Computed values

The reaction Hf(NMe2)4 → C8H23HfN4* + H* (by C-H scission; Hf(NMe2)4 = tetrakis(dimethylamido)hafnium) at a full inhibitor layer of methanesulfonic acid (bound by MeSO3H → CH3SO3* + ½ H2; 5.7 per nm²) on bare Ru(0001) (1.57 nm² cell, gas at 10 Pa) was studied in transition-state theory on r2SCAN+rVV10 (remark: not checked against measurements; an inhibitor lifts off the surface, over an unknown barrier; includes a rearrangement of the surface; the inhibitors move aside, over an unknown barrier; with estimated vibrations), where its Arrhenius activation energy of the surface reaction starting from the adsorbed state at 250 °C equals 0.71 eV, its log10 of the forward prefactor in s⁻¹ at 250 °C, with the adsorbed state as the initial state equals 8.6, its log10[k(250 °C)/s⁻¹] for the adsorbed precursor state reacting equals 1.8 and its log10 of the reaction probability at 250 °C equals -11.6.
Within PBEsol on r2SCAN+rVV10 geometries, perovskite SrTiO3 with 3 Ba for Sr in 4 formula units (lowest arrangement found, (110) film at 0% biaxial strain, space group Pm, pseudocubic axes a ≤ b) (remark: not checked against measurements; for one orientation of the dopants) is found to have an average titanium Born charge along a of 6.39 e, a mean Born effective charge Z*_bb of Ti of 6.39 e, a Born effective charge along c averaged over all Ti ions of 6.41 e, an average oxygen Born charge along a of -3.04 e, a mean Born effective charge Z*_bb of O of -3.04 e and a Born effective charge along c averaged over all O ions of -3.05 e.
HF₂⁻ attack on Si(SiH₃)₃–Cl (molecular model of silicon after a halogen etch) in water with rupture of the Si–Cl bond (explicit solvation by 3 further H2O, 1 mol dm⁻³ etchant, associative mechanism as an alternative to the lowest route found) was studied in LC-ωPBE-D3(BJ)/SMD//B3LYP-D4 (remark: this method missed its lab check; rough, as a constrained structure stands in for a saddle), where its overall free-energy barrier ΔG‡ (25 °C, largest climb from the reactants or any earlier minimum) equals 73.9 kJ mol⁻¹.
Within LAK, Heusler Cu₂HfAl (remark: not checked against measurements) is found to have a ρ₀ × λ, isotropic constant electron mean free path of 11.9 ×10⁻¹⁶ Ω m².
Within r2SCAN-D4//ωB97X-D3(BJ), the reactant complex of the gas-phase ligand exchange AlCl3 + SiH3N(CH3)2 → Al(N(CH3)2)Cl2 + SiH3Cl (singlet) (remark: not checked against measurements) is found to have an enthalpy relative to the separated reactants at 298 K of -152.7 kJ mol⁻¹.
Within HSE06 on r2SCAN geometries, an O atom (bonded to 1 In and 3 Zn at 1.94 to 2.22 Å) in amorphous In-Zn-O with In:Zn = 1:2 (defect-free quenched configuration #2) (remark: such values missed their lab check; a learned potential made the glass) is found to have a ¹⁷O quadrupolar coupling constant C_Q of 1.91 MHz.
rutile-phase TiO₂ containing 1 Mg in place of Ti and 1 vacant O site per 8 formula units (lowest-energy ordering identified, epitaxial (110) film strained biaxially by +2%, P1, parent rutile axes with a ≤ b, single-domain state at T = 0 K, strain held fixed) was studied in r2SCAN+rVV10 with PBEsol's Born charges and ε∞ (remark: this method missed its lab check; for one orientation of the dopants; the cell is polar, so this may be a frozen ferroelectric's response; undoped rutile TiO2 comes out much too soft), where its avg. static dielectric constant κ equals 108, its out-of-plane static dielectric constant equals 49.3, its static κ along the a axis equals 52.5, its static dielectric constant along b equals 59.5 and its zero-frequency relative permittivity for E ∥ c equals 211.
Within r²SCAN, the 14 O atoms (those within 4 Å of the defect) at an O vacancy (charge +2; the missing O was bonded to 3 In and 1 Ga; nearest metals In at 2.0 Å, In at 2.4 Å, In at 2.7 Å, Ga at 2.9 Å and In at 3.2 Å) in amorphous In-Ga-Zn oxide (In:Ga:Zn = 4:2:3) (remark: not checked against measurements; a learned potential made the glass; without the cell's charged background, about 0.2 eV higher per unit of positive charge) is found to have an average initial-state O 1s BE shift vs. the same atoms in the defect-free cell of 0.09 eV.